Calculated properties

r2SCAN+rVV10 shifted to the HSE06 gap gives Bi2 O4 Pb1 (C2/m, #12) a long-wavelength refractive index of 2.38, a high-frequency dielectric constant ε_∞ of 5.68, an index of refraction at 589 nm of 2.52, a birefringence in the long-wavelength limit of 0.132, a refractive-index anisotropy at 589 nm of 0.169 and an Abbe number V_d of 13. r²SCAN predicts that Cr2 Si2 Th1 (I4/mmm, #139) has a reflectance trough wavelength of 500 nm and a reflectivity at the bottom of the spectral dip of 48 %. r2SCAN+rVV10 predicts that Tl3VSe4 (I-43m) has a bulk modulus B of 28 GPa. HSE predicts that F6 Ge1 Mn1 (Fm-3m, #225) has a theoretical direct gap E_g^dir of 4.95 eV.